CH$_{3}$ at an selenium site in freestanding monolayer 2H-WSe$_{2}$ / rev-vdW-DF2 / most stable charge with Fermi level in mid gap: 1 e